DFT results

| Compound | System | Method | Remark | Result |
|---|---|---|---|---|
| ZB InP | B–H complex (B_In–Hᵢ), charge -1, C3v symmetry, local vibrational mode: the 4th highest of 7 found about its light atoms | r2SCAN meta-GGA | the defect has a further local mode, which wasn't calculated | proportion of the vibrational mode's kinetic energy localised on the boron of the defect 0.65; largest single-atom fractional contribution to the mode kinetic energy among the 3 P neighbors 2.07 Å away from the B of the defect 0.10; kinetic energy fraction of the mode localized on the 2nd largest contributor of the 3 P neighbors at 2.07 Å from the defect B 0.10; 3rd highest kinetic energy distribution (KED) fraction among the 3 phosphorus atoms 2.07 Å from the defect's boron 0.09; proportion of the vibrational mode's kinetic energy localised on the hydrogen of the defect 0.05; angle between ⟨111⟩ and the displacement of the defect B atom 0 ° |
| cubic BAs | Be–H complex (Be_B–Hᵢ), charge 0, Cs symmetry, local vibrational mode: the highest of 5, mainly a stretch of Be-H | r2SCAN meta-GGA | - | proportion of the vibrational mode's kinetic energy localised on the hydrogen of the defect 0.93; proportion of the vibrational mode's kinetic energy localised on the beryllium of the defect 0.07; angle between ⟨100⟩ and the displacement of the defect H atom 18 ° |